Computed values

compound, space group, functional, remark, result
orthorhombic Y3Cu intermetallic, #63, r2SCAN, -, main component Vzz of the EFG tensor at Cu 4.12 ×10²¹ V/m²; (Vxx − Vyy)/Vzz at the Cu site 0.09; magnitude of the Cu quadrupole coupling constant 21.9 MHz; highest-frequency Cu NQR line 11.0 MHz
monoclinic CaMg9Zn3 intermetallic, #12, r2SCAN, -, ⟨q_Bader⟩(Ca) 1.29 e; ⟨q_Bader⟩(Mg) 0.99 e; ⟨q_Bader⟩(Zn) -3.26 e
tetragonal Ca4SnAs (calcium tin arsenide), #123, r2SCAN, -, main component Vzz of the EFG tensor at As -1.05 ×10²¹ V/m²; (Vxx − Vyy)/Vzz at the As site 0.00; magnitude of the As quadrupole coupling constant 7.86 MHz; highest-frequency As NQR line 3.93 MHz
C7H10N2, P21/c, r²SCAN+rVV10, -, bulk elastic modulus 12 GPa
(NO2)TaF6, Cmmm, HSE06, -, calculated energy band gap 6.1 eV
orthorhombic HfTiW intermetallic, #74, r2SCAN, -, "free-carrier plasma frequency 3.30 eV; rms Fermi velocity ⟨v_F²⟩^(1/2) 2.22 ×10⁵ m/s; ρλ 10.9 ×10⁻¹⁶ Ω m²; min. plasma freq. 2.96 eV; ωp,max 3.86 eV; resistivity scaling figure of merit ρλ for the best axis 8.21 ×10⁻¹⁶ Ω m²"
cubic YBiF6 (yttrium bismuth fluoride), #225, r2SCAN, -, minimum Y–F interatomic distance 2.18 Å; minimum Bi–F interatomic distance 2.27 Å
tetragonal BaAuGaGe2 (barium gold gallium germanide), #119, r2SCAN, -, ⟨q_Bader⟩(Ba) 1.28 e; ⟨q_Bader⟩(Au) -0.77 e; ⟨q_Bader⟩(Ga) 0.12 e; ⟨q_Bader⟩(Ge) -0.31 e
tetragonal La2MgPt3P4 (lanthanum magnesium platinum phosphide), #115, r2SCAN, -, mean atomic volume 19 Å³ per atom
trigonal Rb2LiRhCl6 (rubidium lithium rhodium chloride), #164, r²SCAN+rVV10, -, E_hull 0.0 meV atom⁻¹; E_coh 3.48 eV per atom; mass density 3.36 g/cc
Sc2ZrFe9, R-3m, r2SCAN, -, Bader volume averaged over Sc sites 11.0 Å³; Bader volume averaged over Zr sites 14.9 Å³; Bader volume averaged over Fe sites 14.8 Å³
Zr2MoRu, P4/mmm, r2SCAN, -, "free-carrier plasma frequency 6.48 eV; rms Fermi velocity ⟨v_F²⟩^(1/2) 6.17 ×10⁵ m/s; ρλ 7.54 ×10⁻¹⁶ Ω m²; min. plasma freq. 6.13 eV; ωp,max 6.65 eV; resistivity scaling figure of merit ρλ for the best axis 6.99 ×10⁻¹⁶ Ω m²"
Ca2SbO2Se2, C2/m, r2SCAN, -, reflectivity at 450 nm 25 %; reflectivity at 550 nm 29 %; reflectivity at 633 nm 25 %; reflectivity at 650 nm 25 %
monoclinic CaCu2In2 intermetallic, #12, r2SCAN, -, magnitude of the Cu quadrupole coupling constant 23.0 MHz; highest-frequency Cu NQR line 11.5 MHz; main component Vzz of the EFG tensor at In -14.6 ×10²¹ V/m²; (Vxx − Vyy)/Vzz at the In site 0.25; magnitude of the In quadrupole coupling constant 273 MHz; highest-frequency In NQR line 45.2 MHz
LiAg2VSe4, I-42m, r²SCAN+rVV10, -, me* 0.65 m₀
rhombohedral Hf4PdC3 (hafnium palladium carbide), #166, r2SCAN, -, minimum Hf–C interatomic distance 2.24 Å; minimum Hf–Pd interatomic distance 2.86 Å
Li2TaNbO4, P-6m2, r²SCAN+SOC, -, magnitude of the valence-band spin splitting 0.00 meV; spin-splitting energy ΔE (CB) 0.00 meV
triclinic C15H9Br3N2O4S, #2, r²SCAN+rVV10, -, E_hull 306 meV atom⁻¹; E_coh 5.03 eV per atom; mass density 2.30 g/cc
rhombohedral Mg2InTaO6 (magnesium indium tantalum oxide), #146, r2SCAN, -, 11 component of the elastic stiffness tensor in Voigt notation 301 GPa; 12 component of the elastic stiffness tensor in Voigt notation 126 GPa; 13 component of the elastic stiffness tensor in Voigt notation 100 GPa; 33 component of the elastic stiffness tensor in Voigt notation 273 GPa; 44 component of the elastic stiffness tensor in Voigt notation 82.8 GPa; 14 component of the elastic stiffness tensor in Voigt notation 10.1 GPa
BiAuSnTe3, P21/m, r²SCAN+rVV10 shifted to the HSE06 gap, -, calculated absorption edge offset above Eg 0.33 eV; absorption threshold for vertical transitions at α = 10 μm⁻¹ 1.45 eV; α_direct at λ = 589 nm 81 per μm; ideal solar conversion efficiency of a 0.5 micron thick PV cell without phonon-assisted absorption 21.4 %
monoclinic LaNi3PdGa intermetallic, #10, r2SCAN, "metallic, and in good metals electrons carry most of the heat", bulk-to-shear modulus ratio 2.44; longitudinal acoustic velocity 4.89 km s⁻¹; transverse sound velocity 2.52 km s⁻¹; Debye sound velocity vD 2.82 km s⁻¹; characteristic Debye temperature Θ 336 K; lower limit of lattice thermal conductivity 0.89 W/m-K
tetragonal CuFeCrO4 (copper iron chromium oxide), #91, r²SCAN+U, -, Cu 3d orbital occupancy per atom 9.2; centroid of the occupied Cu 3d PDOS (E_VBM = 0) -3.78 eV; Fe 3d orbital occupancy per atom 5.6; centroid of the occupied Fe 3d PDOS (E_VBM = 0) -6.33 eV; Cr 3d orbital occupancy per atom 4.1; centroid of the occupied Cr 3d PDOS (E_VBM = 0) -2.35 eV
tetragonal MnRh5Zn4 intermetallic, #123, r2SCAN, -, ⟨q_Bader⟩(Mn) 0.85 e; ⟨q_Bader⟩(Rh) -0.54 e; ⟨q_Bader⟩(Zn) 0.46 e
monoclinic C10H8I2N2Pd, #15, r²SCAN+rVV10 shifted to the HSE06 gap, -, refractive index n for 589 nm light polarised at 26° to the c axis 1.79; index of refraction along b at a wavelength of 589 nm 2.40; principal refractive index at 589 nm (45° from a) 2.46